Simulation summary

Q: What does r2SCAN+rVV10 give for NaPb$_{31}$Se$_{32}$ (space group Pm$\bar{3}$m)?
A: The shear modulus G is 27 GPa and the Young's modulus of elasticity is 70 GPa.

Task: estimate the r2SCAN result for YBO$_3$ (yttrium borate) (space group Cmcm).
Answer: shear modulus G 102 GPa and Young's modulus of elasticity 256 GPa

Task: estimate the r2SCAN result for Y$_{16}$TiMo$_{15}$O$_{48}$ (space group P$\bar{1}$).
Answer: shear modulus G 72 GPa and Young's modulus of elasticity 191 GPa

Task: estimate the r2SCAN+U result for ZnMn15O4F24 (space group Cm).
Answer: shear modulus G 39 GPa and Young's modulus of elasticity 105 GPa

Task: estimate the r2SCAN result for Sr$_3$Ni$_4$As$_4$ (space group Immm).
Answer: shear modulus G 41 GPa and Young's modulus of elasticity 106 GPa

Task: estimate the r2SCAN result for Sc$_3$MoO$_6$ (space group R$\bar{3}$).
Answer: shear modulus G 71 GPa and Young's modulus of elasticity 190 GPa

Task: estimate the PBEsol result for Y$_4$Ga$_2$N (space group I4/mmm).
Answer: shear modulus G 36 GPa and Young's modulus of elasticity 94 GPa

Q: What does PBEsol give for MgAuZn$_2$ (space group I4/mmm)?
A: The shear modulus G is 40 GPa and the Young's modulus of elasticity is 105 GPa.

Q: What does r2SCAN give for Nb$_3$C$_2$ (space group R$\bar{3}$m)?
A: The shear modulus G is 143 GPa and the Young's modulus of elasticity is 360 GPa.

Q: What does r2SCAN give for NaSrCaSi4O10F (space group P-1, No. 2)?
A: The shear modulus G is 39 GPa and the Young's modulus of elasticity is 99 GPa.

Task: estimate the r2SCAN+rVV10 result for GeSb$_4$Se$_7$ (space group P$\bar{3}$m1).
Answer: shear modulus G 24 GPa and Young's modulus of elasticity 60 GPa

Q: What does r2SCAN give for Li$_2$AuGa (space group F$\bar{4}$3m)?
A: The shear modulus G is 33 GPa and the Young's modulus of elasticity is 85 GPa.

Task: estimate the r2SCAN+rVV10 result for Cd$_3$BeS$_4$ (space group I$\bar{4}$2m).
Answer: shear modulus G 24 GPa and Young's modulus of elasticity 64 GPa

Q: What does r2SCAN give for LiScO$_2$ (lithium scandate) (space group R$\bar{3}$m)?
A: The shear modulus G is 71 GPa and the Young's modulus of elasticity is 177 GPa.

Task: estimate the r2SCAN result for Hf$_{14}$ZrNbO$_{32}$ (space group P1).
Answer: shear modulus G 101 GPa and Young's modulus of elasticity 261 GPa

Task: estimate the r2SCAN+rVV10 result for La$_5$InSe$_4$ (space group I4/m).
Answer: shear modulus G 35 GPa and Young's modulus of elasticity 88 GPa

Task: estimate the r2SCAN result for C15 CaPd$_2$ (space group Fd$\bar{3}$m).
Answer: shear modulus G 40 GPa and Young's modulus of elasticity 105 GPa

Task: estimate the PBEsol result for Zr$_3$Ga$_3$C$_5$ (space group P6$_3$/mmc).
Answer: shear modulus G 145 GPa and Young's modulus of elasticity 347 GPa

Q: What does r2SCAN give for Pd$_4$InAs (space group Pnma)?
A: The shear modulus G is 32 GPa and the Young's modulus of elasticity is 89 GPa.

Task: estimate the r2SCAN result for SrAl2SiO3N2 (space group P212121).
Answer: shear modulus G 63 GPa and Young's modulus of elasticity 162 GPa

Q: What does PBEsol give for VCrC$_2$ (space group P4/mmm)?
A: The shear modulus G is 199 GPa and the Young's modulus of elasticity is 493 GPa.

Q: What does r2SCAN give for HfZrN (space group P$\bar{3}$m1)?
A: The shear modulus G is 83 GPa and the Young's modulus of elasticity is 215 GPa.

Task: estimate the r2SCAN result for chalcopyrite AgInSe2 (space group I-42d).
Answer: shear modulus G 14 GPa and Young's modulus of elasticity 37 GPa

Q: What does r2SCAN+rVV10 give for SnSiTe$_3$ (space group P$\bar{3}$1m)?
A: The shear modulus G is 12 GPa and the Young's modulus of elasticity is 32 GPa.